Relaxed structures from a DFT study of gaseous Mg(SiMe3)2; name: bis(trimethylsilyl)magnesium

They can include metastable forms and fragments. An ion may have rearranged or come apart. Learned potentials proposed many of the starting structures.

The neutral form of Mg(SiMe3)2 (6 C, 18 H, 1 Mg and 2 Si atoms, singlet), relaxed in ωB97X-D3(BJ):
27
pbc="F F F"
Mg 0.001 0 0.001
C -0.168 -2.745 -2.541
Si 0.682 -2.325 -0.902
C 2.544 -2.465 -1.222
C 0.245 -3.727 0.294
H -1.265 -2.758 -2.439
H 0.146 -3.742 -2.895
H 0.085 -2.017 -3.329
H 3.128 -2.304 -0.301
H 2.795 -3.469 -1.606
H 2.885 -1.728 -1.967
H 0.549 -4.701 -0.126
H -0.839 -3.771 0.489
H 0.753 -3.607 1.265
C -2.401 2.321 1.696
Si -0.681 2.325 0.903
C 0.509 2.971 2.227
C -0.729 3.646 -0.454
H -2.657 3.328 2.068
H -2.453 1.626 2.55
H -3.18 2.023 0.976
H 0.186 3.963 2.586
H 1.535 3.075 1.836
H 0.552 2.297 3.099
H 0.256 3.773 -0.933
H -1.453 3.391 -1.244
H -1.024 4.622 -0.032

The cation of Mg(SiMe3)2 (6 C, 18 H, 1 Mg and 2 Si atoms, charge +1, doublet), relaxed in ωB97X-D3(BJ):
27
pbc="F F F"
Mg 0.007 0.002 -0.006
C -0.325 -3.091 -1.943
Si -1.412 -1.608 -1.652
C -2.973 -2.011 -0.72
C -1.713 -0.603 -3.19
H -0.101 -3.635 -1.013
H -0.862 -3.785 -2.614
H 0.623 -2.824 -2.435
H -2.772 -2.547 0.22
H -3.591 -2.673 -1.353
H -3.57 -1.114 -0.497
H -0.776 -0.316 -3.691
H -2.3 0.306 -2.988
H -2.292 -1.222 -3.898
C 3.189 1.443 1.111
Si 1.414 1.608 1.648
C 1.099 0.945 3.36
C 0.722 3.317 1.383
H 3.562 0.412 1.211
H 3.345 1.777 0.074
H 3.807 2.085 1.763
H 1.655 1.573 4.079
H 1.454 -0.089 3.479
H 0.034 0.989 3.635
H 1.267 4.014 2.044
H -0.346 3.38 1.643
H 0.856 3.667 0.349

The anion of Mg(SiMe3)2 (6 C, 18 H, 1 Mg and 2 Si atoms, charge -1, doublet), relaxed in ωB97X-D3(BJ):
27
pbc="F F F"
Mg 0.588 1.197 1.567
C 1.481 -1.696 -0.755
Si 1.371 -1.289 1.113
C 0.14 -2.607 1.758
C 3.051 -1.899 1.79
H 0.512 -1.515 -1.252
H 2.229 -1.061 -1.26
H 1.761 -2.752 -0.925
H -0.869 -2.44 1.344
H 0.057 -2.57 2.858
H 0.46 -3.627 1.475
H 3.085 -1.82 2.89
H 3.882 -1.29 1.393
H 3.24 -2.953 1.515
C -2.086 3.504 -0.271
Si -1.089 1.875 -0.36
C -2.442 0.554 -0.662
C -0.221 1.989 -2.063
H -2.733 3.523 0.623
H -1.412 4.375 -0.205
H -2.728 3.634 -1.162
H -1.99 -0.436 -0.841
H -3.107 0.458 0.214
H -3.068 0.809 -1.537
H -0.947 2.18 -2.875
H 0.312 1.052 -2.296
H 0.523 2.805 -2.077
